Simulation summary

[r2SCAN] Sr2Pd6P (space group C2/m): number of electrons in occupied 4d states per Pd atom = 9.4, DOS-weighted average of E − EF over occupied Pd 4d states = -2.90 eV, number of electrons in occupied 3p states per P atom = 3.6, DOS-weighted average of E − EF over occupied P 3p states = -4.89 eV
[r2SCAN] rutile platinic oxide: number of electrons in occupied 5d states per Pt atom = 7.6, DOS-weighted average of E − EF over occupied Pt 5d states = -4.71 eV, number of electrons in occupied 2p states per O atom = 4.9, DOS-weighted average of E − EF over occupied O 2p states = -4.94 eV
[r2SCAN+rVV10] ClORb4 (space group C2/c, no. 15): number of electrons in occupied 4p states per Rb atom = 6.0, DOS-weighted average of E − EF over occupied Rb 4p states = -12.70 eV, number of electrons in occupied 2p states per O atom = 5.3, DOS-weighted average of E − EF over occupied O 2p states = -1.63 eV, number of electrons in occupied 3p states per Cl atom = 5.7, DOS-weighted average of E − EF over occupied Cl 3p states = -5.05 eV
[r2SCAN] Hf2Si2Zn (space group C2/m, no. 12): number of electrons in occupied 5d states per Hf atom = 3.4, DOS-weighted average of E − EF over occupied Hf 5d states = -2.77 eV, number of electrons in occupied 3d states per Zn atom = 9.9, DOS-weighted average of E − EF over occupied Zn 3d states = -8.41 eV, number of electrons in occupied 3p states per Si atom = 3.2, DOS-weighted average of E − EF over occupied Si 3p states = -4.22 eV
[r2SCAN] CoKS3V (space group P21/m, no. 11): number of electrons in occupied 3p states per K atom = 6.0, DOS-weighted average of E − EF over occupied K 3p states = -14.33 eV, number of electrons in occupied 3d states per Co atom = 7.6, DOS-weighted average of E − EF over occupied Co 3d states = -2.65 eV, number of electrons in occupied 3d states per V atom = 3.7, DOS-weighted average of E − EF over occupied V 3d states = -2.49 eV
[r2SCAN+rVV10] SbScTe (space group Pnma, no. 62): number of electrons in occupied 3d states per Sc atom = 1.9, VBM-referenced center of mass of the occupied Sc 3d partial DOS = -2.48 eV, number of electrons in occupied 5s states per Sb atom = 1.7, VBM-referenced center of mass of the occupied Sb 5s partial DOS = -9.60 eV, number of electrons in occupied 5p states per Sb atom = 3.4, VBM-referenced center of mass of the occupied Sb 5p partial DOS = -3.49 eV
[r2SCAN+rVV10] C14H20AuNS (space group P-1, no. 2): number of electrons in occupied 2p states per C atom = 2.9, VBM-referenced center of mass of the occupied C 2p partial DOS = -5.15 eV, number of electrons in occupied 3p states per S atom = 4.4, VBM-referenced center of mass of the occupied S 3p partial DOS = -2.39 eV
[r2SCAN] As4NiPd3TiZr2 (space group Pm, no. 6): number of electrons in occupied 4d states per Zr atom = 3.1, DOS-weighted average of E − EF over occupied Zr 4d states = -2.98 eV, number of electrons in occupied 3d states per Ti atom = 2.9, DOS-weighted average of E − EF over occupied Ti 3d states = -2.21 eV, number of electrons in occupied 3d states per Ni atom = 8.9, DOS-weighted average of E − EF over occupied Ni 3d states = -2.07 eV